First-principles data

PET-OMat-S (machine-learned potential) run on rhombohedral W2Hf3C5 in R-3m finished: mean atomic volume = 11.7 Å³ per atom
DFT-PBEsol run on Sr2Cr3As2O2 in I4/mmm, spins alternating (100) planes finished: total magnetic moment per atom = 0.00 Bohr magnetons per atom